LDA predicts that ZrLi2I6 (space group R-3) has a directionally averaged hole effective mass (harmonic mean) of 0.479 m0, a Hill shear modulus of 12.65 GPa, a Young's modulus E in the Hill approximation of 31.48 GPa, a c11 of 44.15 GPa and a c12 of 12.49 GPa.
HLE17 gives CsLiZnTe2 (space group I-4m2) a directionally averaged hole effective mass (harmonic mean) of 0.684 m0.